DFT results

Formula, Symmetry, Case, Theory, Remark, Net spin moment of the cell [μB], Largest spin moment on one atom [μB]
SrGa2O4, I-42d, "neutral Sr vacancy, 28-atom cell", DD-r2SCANH, -, 2, 0.311
LaTlI, -, "V_La× in a sheet, calculated in a cell of 24 atoms", r2SCAN, doubtful, 0.998, 0.121
ordered In0.5Ga0.25Al0.25P, "Pc, No. 7", "V_P× (next to 1 Al, 2 Ga and 1 In), calculated in a cell of 32 atoms", r2SCAN, -, 0.999, 0.143
ordered Sc0.75In0.25N, "Cmmm, No. 65", "C_N (site 3 of 4), substituted fraction x = 1/16", N12, doubtful, 0.459, 0.121
Zn2SnSiN4, I-4, "Fe substituting for Sn, 1 in 5", mBJ, -, 4, 3.403
ordered AlP0.125As0.625Sb0.25, "Cm, No. 8", "V_Al× (site 5 of 8), calculated in a cell of 32 atoms", r2SCAN+D3(BJ)-ATM, doubtful, 0.422, 0.062
bridgmanite (magnesium metasilicate), "Pnma, No. 62", "Hf_Mg, substituted fraction x = 1/8", TM, "doubtful: the moment doesn't fit the electron count, so bands are partly filled on this k-mesh", 1.213, 0.677
K2AlH5, "P4/mmm, No. 123", "Pb_Al, substituted fraction x = 1/4", r2SCAN, "doubtful: the moment doesn't fit the electron count, so bands are partly filled on this k-mesh", 0.852, 0.097